Simulation summary

HSE06 gives the Ge–N complex (Ge_Si–N_Si) in diamond cubic silicon in No. 227 (net spin 0 μB at charge +1 and 1 μB at charge 0) (remark: such values missed their lab check) a relaxation energy (charge +1, from the geometry of charge 0) of 0.26 eV, a Huang Rhys factor (charge +1, from the geometry of charge 0) of 15, an effective phonon energy (charge +1, along the +1/0 configuration coordinate) of 18 meV, a relaxation energy (charge 0, from the geometry of charge +1) of 0.42 eV, a Huang Rhys factor (charge 0, from the geometry of charge +1) of 23 and an effective phonon energy (charge 0, along the +1/0 configuration coordinate) of 18 meV.

HISS gives the C–Mg complex (C_Si–Mg_Si) in 4H-silicon carbide (on the hexagonal site of Si and the quasi-cubic site of Si, net spin 2 μB at charge 0 and 1 μB at charge -1, in a metastable form at charge -1) (remark: the spin is unsure; such values missed their lab check) a relaxation energy (charge 0, from the geometry of charge -1) of 0.44 eV, a Huang Rhys factor (charge 0, from the geometry of charge -1) of 6.4, an effective phonon energy (charge 0, along the 0/-1 configuration coordinate) of 63 meV, a relaxation energy (charge -1, from the geometry of charge 0) of 0.51 eV, a Huang Rhys factor (charge -1, from the geometry of charge 0) of 6.8 and an effective phonon energy (charge -1, along the 0/-1 configuration coordinate) of 69 meV.

r2SCAN gives the Be–vacancy complex (Be_Ga–V_Ga) in α-gallium(III) nitride (net spin 2 μB at charge -2 and 1 μB at charge -3) (remark: the pair isn't bound at some charges; such values missed their lab check) a relaxation energy (charge -2, from the geometry of charge -3) of 0.35 eV, a Huang Rhys factor (charge -2, from the geometry of charge -3) of 7.7, an effective phonon energy (charge -2, along the -2/-3 configuration coordinate) of 33 meV, a relaxation energy (charge -3, from the geometry of charge -2) of 0.47 eV, a Huang Rhys factor (charge -3, from the geometry of charge -2) of 9.9 and an effective phonon energy (charge -3, along the -2/-3 configuration coordinate) of 39 meV.

DD-r2SCAN predicts that a N interstitial in zinc-blende gallium(III) arsenide in No. 216 (net spin 0 μB at charge +1 and 1 μB at charge 0, in a metastable form at charge +1) (remark: one charge would lose its carrier to a band; such values missed their lab check) has a relaxation energy (charge +1, from the geometry of charge 0) of 0.07 eV, a Huang Rhys factor (charge +1, from the geometry of charge 0) of 3.4, an effective phonon energy (charge +1, along the +1/0 configuration coordinate) of 20 meV, a relaxation energy (charge 0, from the geometry of charge +1) of 0.09 eV, a Huang Rhys factor (charge 0, from the geometry of charge +1) of 3.7 and an effective phonon energy (charge 0, along the +1/0 configuration coordinate) of 22 meV.

HISS gives the Si–W complex (Si_Hf–W_Hf) in monoclinic hafnia in No. 14 (net spin 1 μB at charge -1 and 2 μB at charge -2, in a metastable form at charge -1) (remark: may be a broken-symmetry spin state; a lower electronic state was found; such values missed their lab check) a relaxation energy (charge -1, from the geometry of charge -2) of 1.41 eV, a Huang Rhys factor (charge -1, from the geometry of charge -2) of 37, an effective phonon energy (charge -1, along the -1/-2 configuration coordinate) of 33 meV, a relaxation energy (charge -2, from the geometry of charge -1) of 1.56 eV, a Huang Rhys factor (charge -2, from the geometry of charge -1) of 50 and an effective phonon energy (charge -2, along the -1/-2 configuration coordinate) of 27 meV.

HSE06 predicts that the C–vacancy complex (C_Si–V_N) in β-silicon nitride (on the N site with 3 Si neighbours at a mean 1.74 Å, net spin 1 μB at charge -2 and 0 μB at charge -3, in a metastable form at charge -3) (remark: the same atoms are lower as another defect; such values missed their lab check) has a relaxation energy (charge -2, from the geometry of charge -3) of 0.82 eV, a Huang Rhys factor (charge -2, from the geometry of charge -3) of 14, an effective phonon energy (charge -2, along the -2/-3 configuration coordinate) of 51 meV, a relaxation energy (charge -3, from the geometry of charge -2) of 0.65 eV, a Huang Rhys factor (charge -3, from the geometry of charge -2) of 11 and an effective phonon energy (charge -3, along the -2/-3 configuration coordinate) of 45 meV.

HSE06 gives Ag on Zr's site in monoclinic ZrO2 in P21/c (net spin 0 μB at charge -1 and 1 μB at charge -2) (remark: such values missed their lab check) a relaxation energy (charge -1, from the geometry of charge -2) of 1.15 eV, a Huang Rhys factor (charge -1, from the geometry of charge -2) of 31, an effective phonon energy (charge -1, along the -1/-2 configuration coordinate) of 31 meV, a relaxation energy (charge -2, from the geometry of charge -1) of 1.23 eV, a Huang Rhys factor (charge -2, from the geometry of charge -1) of 36 and an effective phonon energy (charge -2, along the -1/-2 configuration coordinate) of 29 meV.

HSE06 gives interstitial Mo in alpha-Al2O3 in R-3c (net spin 3 μB at charge +3 and 2 μB at charge +2) (remark: the same atoms are lower as another defect; such values missed their lab check) a relaxation energy (charge +3, from the geometry of charge +2) of 1.35 eV, a Huang Rhys factor (charge +3, from the geometry of charge +2) of 20, an effective phonon energy (charge +3, along the +3/+2 configuration coordinate) of 57 meV, a relaxation energy (charge +2, from the geometry of charge +3) of 1.39 eV, a Huang Rhys factor (charge +2, from the geometry of charge +3) of 20 and an effective phonon energy (charge +2, along the +3/+2 configuration coordinate) of 61 meV.